With r2SCAN+rVV10, we obtain for TlHg5Br11 [C2/m, No. 12] a computed least direct gap with spin-orbit coupling of 2.63 eV. Calculations on La2Pd2Pt [Immm, No. 71] with DFT (r2SCAN) yield a reflectance (450 nm) of 40 %, a reflectance (550 nm) of 42 %, a reflectance (633 nm) of 47 % and a reflectance (650 nm) of 47 %. Calculations on Ba2VO4 [I4/mmm, No. 139] with GW (G₀W₀@r2SCAN) yield a computed band gap of 1.69 eV. With DFT (r2SCAN), we obtain for Co2Ir [P6/mmm] a mean Bader charge (Co) of 0.34 e and a mean Bader charge (Ir) of -0.68 e. Calculations on GdOs2Si2 [I4/mmm, No. 139] with DFT (r2SCAN) yield a resistivity times mean free path along worst axis of 14.7 ×10⁻¹⁶ Ω m² and a spin polarisation of current of 17 %. Calculations on Ti2Al4C5 [R-3m, No. 166] with DFT (r2SCAN) yield a nearest neighbours (Al–C) of 1.90 Å and a nearest neighbours (Ti–C) of 2.23 Å. Calculations on BaTiTeO6 [P312, No. 149] with DFT (r2SCAN) yield a shear modulus of 41.2 GPa, a Young's modulus of 108 GPa, a Poisson ratio of 0.31, a density of 4.98 g/cm³, a hydrostatic bulk modulus of 89.5 GPa and a universal anisotropy index of 1.4. Calculations on Ta4GaC2S [P-6m2, No. 187] with DFT (r2SCAN) yield a width of hyperbolic range of 0.12 eV and a mean interband ε2 from 800 to 2500 nm of 48. Calculations on TaNi9As2 [P4/mmm, No. 123] with DFT (r2SCAN) yield a nearest neighbours (Ni–As) of 2.51 Å, a nearest neighbours (Ni–Ni) of 2.53 Å and a nearest neighbours (Ta–Ni) of 2.53 Å. With DFT (r2SCAN), we obtain for Ba2Pd6InB [R-3m] a mean Bader charge (Ba) of 1.26 e, a mean Bader charge (Pd) of -0.48 e, a mean Bader charge (In) of 0.25 e and a mean Bader charge (B) of 0.12 e. With r2SCAN+rVV10, we obtain for tetragonal InTe an interband ε2 (3 eV) of 22 and an interband ε2 (5 eV) of 9.4. With DFT (r2SCAN), we obtain for CaTi2O2(PO4)2 [Fdd2] an energy above hull of 44 meV/atom, a cohesive energy of 6.07 eV/atom and a density of 3.48 g/cm³. Calculations on ZnSiF6 [P-31c, No. 163] with DFT (r2SCAN) yield a mean electron mass of 0.58 electron masses. Calculations on Ni(NH3)4(SCN)2 [C2/m, No. 12] with r2SCAN+rVV10 yield an other spins edge below the valence band top of 0.27 eV and an other spins edge above the conduction band bottom of 0.55 eV. With DFT (r2SCAN), we obtain for HfTaB4 [P6/mmm] a states at the Fermi level of 0.20 per eV per atom. Calculations on HoVO4 [I4_1/a, No. 88] with DFT (r2SCAN) yield a nearest neighbours (V–O) of 1.72 Å and a nearest neighbours (Ho–O) of 2.33 Å. Calculations on HfTi4Nb [P2_1/m, No. 11] with DFT (r2SCAN) yield a sizes of spin moments (with spin-orbit coupling, Ti) of 0.85 μB and a sizes of spin moments (with spin-orbit coupling, Nb) of 0.25 μB. With r2SCAN+rVV10, we obtain for La7Br12Cl [R-3, No. 148] a bulk modulus of 28 GPa. Calculations on Ag2HgSnTe2S2 [Fmm2, No. 42] with r2SCAN+rVV10 yield an interband ε2 (0.5 eV) of 2.1, an interband ε2 (0.75 eV) of 3.1, an interband ε2 (1 eV) of 4.1, an interband ε2 (1.25 eV) of 3.6, an interband ε2 (1.5 eV) of 3.9 and an interband ε2 (2 eV) of 6.2. Calculations on Pt8Zn [I4/mmm, No. 139] with DFT (r2SCAN) yield a mean Bader basin volume (Pt) of 15.7 Å³ and a mean Bader basin volume (Zn) of 9.5 Å³. Calculations on BaPtSn2 [Cmcm] with DFT (r2SCAN) yield a states at the Fermi level per eV per atom of its element (Ba 5d) of 0.34, a states at the Fermi level per eV per atom of its element (Pt 5d) of 0.21, a states at the Fermi level per eV per atom of its element (Sn 5s) of 0.038 and a states at the Fermi level per eV per atom of its element (Sn 5p) of 0.37. Calculations on Y2Mg3In [Fmmm] with DFT (r2SCAN) yield a shear modulus of 34.9 GPa, a Young's modulus of 84.6 GPa, a Poisson ratio of 0.21, a density of 3.91 g/cm³, a hydrostatic bulk modulus of 48.3 GPa and a universal anisotropy index of 0.17. Calculations on Rb3Pr2PmS6 [C2/m, No. 12] with r2SCAN+rVV10 shifted to the HSE06 gap yield a refractive index at 589 nm (perpendicular to the ab plane) of 2.18, a refractive index at 589 nm (along a) of 2.31 and a refractive index at 589 nm (along b) of 2.31. With r2SCAN shifted to the HSE06 gap+SOC, we obtain for PbBAsS4 [P2_1, No. 4] a refractive index at 589 nm (perpendicular to the ab plane) of 2.74, a refractive index at 589 nm (along a) of 2.96 and a refractive index at 589 nm (along b) of 3.34. With DFT (r2SCAN), we obtain for double perovskite Ca3TeO6 an elastic constant (C44) of 72.5 GPa, an elastic constant (C55) of 60.6 GPa, an elastic constant (C66) of 74.8 GPa, an elastic constant (C15) of -1.9 GPa, an elastic constant (C25) of -15.7 GPa and an elastic constant (C35) of 19.1 GPa. Calculations on C12H12Cl3FN4O3S [P1, No. 1] with r2SCAN+rVV10 yield a mean Bader charge (F) of -0.68 e. With r2SCAN+rVV10, we obtain for TaOBr2 [C2/m, No. 12] a mean Bader charge (Ta) of 2.24 e, a mean Bader charge (O) of -1.20 e and a mean Bader charge (Br) of -0.52 e. Calculations on Sc3Ag4Ga2 [C2/m, No. 12] with DFT (r2SCAN) yield a reflectance (450 nm) of 44 %, a reflectance (550 nm) of 50 %, a reflectance (633 nm) of 55 % and a reflectance (650 nm) of 55 %. Calculations on Ti3IrN [Imma, No. 74] with DFT (r2SCAN) yield a wavelength (dip in reflectance) of 510 nm and a reflectance (dip in reflectance) of 40 %. Calculations on YZrRu2 [P4/mmm, No. 123] with DFT (r2SCAN) yield a mean Bader basin volume (Y) of 14.2 Å³, a mean Bader basin volume (Zr) of 13.2 Å³ and a mean Bader basin volume (Ru) of 23.1 Å³. Calculations on Ba2PdCu [P2_1/m, No. 11] with DFT (r2SCAN) yield an interband ε2 (0.5 eV) of 13, an interband ε2 (0.75 eV) of 12, an interband ε2 (1 eV) of 16, an interband ε2 (1.25 eV) of 17, an interband ε2 (1.5 eV) of 15 and an interband ε2 (2 eV) of 11. Calculations on Pd5PtAl6 [Immm, No. 71] with DFT (r2SCAN) yield an absorption of a small sphere in water (400 to 700 nm) of 33 μm²/μm³ and an absorption of a small sphere in water (700 to 1350 nm) of 1.2 μm²/μm³.